First-principles data

crystal  space group  method  remark  result
P-3m1 SrMg2Bi2(10-11) on a Pnnm CaBr2(100) substrate, fit 3  -  r2SCAN+rVV10  -  interface separation energy 0.357 J m-2; minimum atom–atom distance between film and substrate 2.57 angstrom; interface dipole potential -0.956 eV
Fm-3m RbI(110)/R-3c Al2O3(01-12) junction, fit 2  -  r2SCAN+rVV10 with HSE06 band edges  -  hole barrier from the film into the substrate 1.54 eV; electron barrier from the substrate into the film -2.05 eV
P-62m Pd2Si(11-21) on a F-43m AlSb(110) substrate  -  r2SCAN+rVV10  -  minimum atom–atom distance between film and substrate 2.50 angstrom; interface dipole potential 0.568 eV
F-43m AlSb(110)/Fm-3m SrS(100) junction  -  r2SCAN+rVV10 with HSE06 band edges  -  hole barrier from the film into the substrate 1.79 eV; electron barrier from the substrate into the film -0.0711 eV
Fm-3m SrS(100) on a Pmc21 AlGaN2(010) [wurtzite (10-10)] substrate  -  r2SCAN+rVV10  -  interface separation energy 0.766 J m-2; minimum atom–atom distance between film and substrate 2.44 angstrom; interface dipole potential -1.40 eV
Pca21 HfO2(100) on a P63mc ZnO(10-10) substrate  -  r2SCAN+rVV10  -  interface separation energy 1.85 J m-2; minimum atom–atom distance between film and substrate 1.96 angstrom; interface dipole potential 0.555 eV
P6/mmm YSi2(10-11) on a P42/mnm SnO2(100) substrate  -  r2SCAN+rVV10  -  minimum atom–atom distance between film and substrate 1.65 angstrom; interface dipole potential -1.91 eV
Ni2Ti2Si3  Cmcm, No. 63  r2SCAN meta-GGA  -  compression modulus 175 GPa
C2/m Ni3Sn4(100) on I41/a SrWO4(001)  -  r2SCAN+rVV10 with HSE06 band edges  this method failed a lab check: a barrier's change between two metals on one substrate  n-type barrier height 1.38 eV; p-type barrier height 4.57 eV
Al0.6875Ga0.3125N/GaN on Al0.6875Ga0.3125N(10−10)  -  HSE06+SOC  -  electron barrier from the first layer into the second layer -0.742 eV; computed Eg(first layer) 4.77 eV; computed Eg(second layer) 3.41 eV
R3m GeTe(11-20) on a Pnnm RuSb2(010) substrate  -  r2SCAN+rVV10  -  interface separation energy 1.02 J m-2; minimum atom–atom distance between film and substrate 2.68 angstrom; interface dipole potential -0.240 eV
Sc4HfN5  Immm  r2SCAN meta-GGA  -  crystallographic density Dx 6.25 g cm⁻³; decomposition energy ΔEd (compound minus competing phases) 6 meV per atom; cohesive energy of the solid 6.83 eV/atom; D(EF) 0.13 per eV per atom
P63/m AcBr3(10-10)/R-3c Al2O3(0001) junction  -  r2SCAN+rVV10 with HSE06 band edges  -  hole barrier from the film into the substrate -0.895 eV; electron barrier from the substrate into the film -4.16 eV
Fm-3m Au(100) on a F-43m YNiBi(100) substrate  -  r2SCAN+rVV10  this method failed a lab check: work of separation  interface separation energy 2.36 J m-2
Pmc21 InGaN2(100) [wurtzite (11-20)]/I41/a BaWO4(001) junction  -  r2SCAN+rVV10 with HSE06 band edges  -  hole barrier from the film into the substrate 2.49 eV; electron barrier from the substrate into the film -2.13 eV
Ge–Sn0.09375Si0.90625 heterointerface grown on Si0.75Ge0.25(001)  -  HSE06+SOC  -  electron barrier from the first layer into the second layer -0.427 eV; hole barrier from the first layer into the second layer 0.661 eV; computed Eg(first layer) 0.583 eV; computed Eg(second layer) 0.818 eV